Calculated properties

Crystal; Symmetry; System; Theory; Remark; Surface energy γ [J m⁻²]
Rb3AuSn4; Pmmn; (100) surface, 10.6 Å film; r²SCAN; -; 0.3
(10-11) Ca4Ag2Ga surface; No. 166; d_slab = 4.4 Å; r²SCAN+D3(BJ); -; 0.8
Rh2Pt3; I4/mmm; (001) surface, 9.7 Å film; vdW-DF2; doubtful: it includes the strain energy of another functional's geometry; 1.1
(0001) Mg6Ir2Rh surface; No. 164; d_slab = 8.4 Å; PET-OMAD-S (machine-learned potential); -; 1.1
(010) Sr2PtZn surface; No. 11; d_slab = 8.8 Å; BEEF-vdW; doubtful: it includes the strain energy of another functional's geometry; 0.6
(101) Cu2PSe4 surface; No. 121; d_slab = 14.5 Å; HISS; doubtful: it includes the strain energy of another functional's geometry; 0.2
(11-20) BaYPt2P2 surface; No. 164; d_slab = 4.1 Å; PBEsol; -; 1.2
(100) RhPdAs surface; No. 129; d_slab = 3.9 Å; HSE06; doubtful: it includes the strain energy of another functional's geometry; 1.3